DFT results

crystal	symmetry	case	method	remark	surface formation energy [J/m^2]
La5CS4	I4/m	(110) surface, 19.3 Å film	HSE06	doubtful: it includes the strain energy of another functional's geometry	0.77